Simulation summary

compound & space group & case & functional & result & experiment \\
\hline
ZrTiGe2O8 & Immm & at 10 GPa & HLE16 & calculated smallest direct gap 1.742 eV & - \\
LiLaS2 & I41/amd & - & PBEsol & calculated smallest direct gap 2.231 eV & - \\
MgHgSe$_2$ & P$\bar{4}$m2 & under biaxial strain of +1.2% in the (001) plane & r2SCAN+SOC & calculated smallest direct gap 0.931 eV & - \\
SrCaZnAs$_2$ & Cmc2$_1$ & under biaxial strain of -0.8% in the (100) plane & DD-r2SCANH & calculated smallest direct gap 1.648 eV & - \\
B4PAs2Sb & R3m & +1% biaxial strain in the (11-20) plane & HLE17 & calculated smallest direct gap 1.810 eV & - \\
Bi$_2$O$_2$Se (bismuth oxyselenide) & I4/mmm & -1% axial strain in the [100] direction & DD-RSH-CAM & calculated smallest direct gap 2.066 eV & - \\
BaAl$_2$O$_4$ (barium aluminate) & P6$_3$22 & -0.75% axial strain in the [1$\bar{1}$00] direction & B3LYP+SOC & calculated smallest direct gap 6.043 eV; energy relative to the unstrained cell 0.318 meV/atom; uniaxial stress, positive in tension -0.891 GPa & unstrained BaAl2O4 (P63): band gap = 5.8 eV (approximate) \\
Ge$_2$As$_2$Te$_5$ & P$\bar{3}$m1 & under biaxial strain of -0.8% in the (10$\bar{1}$0) plane & HSE06 & calculated smallest direct gap 0.551 eV & - \\
Al$_2$BP$_3$ & Imm2 & - & HSE06 & calculated smallest direct gap 1.902 eV & - \\
BaSr$_5$Si$_2$O$_{10}$ & Fmm2 & under biaxial strain of -3.6% in the (001) plane & HISS+SOC & calculated smallest direct gap 6.130 eV & - \\
Be3Zn3S5Se & P3m1 & +2% biaxial strain in the (0001) plane & HSE06 & calculated smallest direct gap 3.455 eV & - \\
HfZr$_2$SiO$_8$ & P$\bar{4}$2m & lattice fixed to that of HfZr$_2$TiO$_8$ & vdW-DF3-opt2 & calculated smallest direct gap 3.696 eV & - \\
In$_4$Ga$_3$As$_7$ & R3m & - & HSE06 & calculated smallest direct gap 0.442 eV & - \\
CoPS & Pmn21 & - & HSE06 & calculated smallest direct gap 1.855 eV; hole mass (harmonic mean over directions) 0.343 m_e; shear modulus (Hill average) 129.0 GPa; Young's modulus (Hill average) 303.5 GPa; Poisson's ratio (Hill average) 0.177; longitudinal speed of sound in a polycrystal 8.053 km/s & - \\
Al$_2$B$_2$AsP$_3$ & Pm & - & B3PW91 & calculated smallest direct gap 1.894 eV & - \\
BaMg5P4 & P-3m1 & +2.25% uniaxial strain along [1-100] & DD-r2SCANH & calculated smallest direct gap 2.467 eV & - \\